First-principles data

Crystal; System; Theory; Remark; Result
gaseous SnMe(NMe2); name: (dimethylamido)(methyl)tin; G0W0@ωB97X-D3(BJ)//ωB97X-D3(BJ); not checked against measurements; "binding energy of occupied level 8, counted from the highest, with levels of like energy grouped 15.3 eV; binding energy of occupied level 9, counted from the highest, with levels of like energy grouped 16.1 eV; binding energy of occupied level 10, counted from the highest, with levels of like energy grouped 20.0 eV; binding energy of occupied level 11, counted from the highest, with levels of like energy grouped 21.7 eV; binding energy of occupied level 12, counted from the highest, with levels of like energy grouped 22.7 eV; binding energy of occupied level 13, counted from the highest, with levels of like energy grouped 27.2 eV"
gaseous MgCp(SMe); name: (cyclopentadienyl)(methanethiolato)magnesium; G0W0@ωB97X-D3(BJ)//ωB97X-D3(BJ); not checked against measurements; "binding energy of occupied level 8, counted from the highest, with levels of like energy grouped 14.5 eV; binding energy of occupied level 9, counted from the highest, with levels of like energy grouped 17.8 eV; binding energy of occupied level 10, counted from the highest, with levels of like energy grouped 18.2 eV; binding energy of occupied level 11, counted from the highest, with levels of like energy grouped 19.2 eV; binding energy of occupied level 12, counted from the highest, with levels of like energy grouped 22.7 eV; binding energy of occupied level 13, counted from the highest, with levels of like energy grouped 23.4 eV"
gaseous InF2(OH); name: difluoro(hydroxo)indium; G0W0@ωB97X-D3(BJ)//ωB97X-D3(BJ); not checked against measurements; "binding energy of occupied level 8, counted from the highest, with levels of like energy grouped 26.1 eV; binding energy of occupied level 9, counted from the highest, with levels of like energy grouped 26.6 eV; binding energy of occupied level 10, counted from the highest, with levels of like energy grouped 31.3 eV; binding energy of occupied level 11, counted from the highest, with levels of like energy grouped 35.4 eV"
gaseous SiHClBr2; name: dibromochlorosilane; G0W0@ωB97X-D3(BJ)//ωB97X-D3(BJ); not checked against measurements; "binding energy of occupied level 8, counted from the highest, with levels of like energy grouped 24.7 eV; binding energy of occupied level 9, counted from the highest, with levels of like energy grouped 26.2 eV"